Calculated properties

We ran SevenNet-0 (machine-learned potential) on AcAg$_2$BSe$_4$ (I222) and found that its ΔE$_f$ is -0.72 eV atom⁻¹.
We ran hybrid DFT (HSE06) on the zirconium tantalum molybdenum germanide ZrTaMo$_2$Ge$_2$ (P4mm) and found that its ΔE$_f$ is -0.40 eV atom⁻¹.
We ran DFT (r2SCAN) on the magnesium calcium rhodium germanide MgCaRh$_2$Ge$_2$ (P4mm) and found that its average volume per atom is 18.8 Å3/atom.
We ran rVV10 on BiSbAlS4Br (Cm) and found that its average volume per atom is 24.2 Å3/atom.